DFT-PBEsol predicts that SrBaLi₂Sb₂ (No. 164) (remark: without LO-TO splitting) has an ω_max(Γ) of 351 cm^-1. DFT-PBEsol gives Ir₂FeMg (No. 225) (remark: without LO-TO splitting) an ω_max(Γ) of 361 cm^-1.